PBE+rVV10L run on rhombohedral Mn3TiO6 [R3] (remark: doubtful: it includes the strain energy of another functional's geometry) finished: energy of formation = -2.09 eV/atom
PBE+U run on monoclinic Mn6Na3O13 [C2/m] finished: net moment = 0.86 μB/atom
SCAN run on monoclinic Ni3PtSi4 [Pm] finished: density of states within about 0.2 eV of the Fermi level = 0.282 states/eV per atom
rev-vdW-DF2 run on Ge2Ga2Te5 [P-3m1], +1.6% biaxial strain in the (0001) plane (remark: doubtful) finished: density of states within about 0.2 eV of the Fermi level = 0.402 states/eV per atom, energy relative to the unstrained cell = 3.411 meV/atom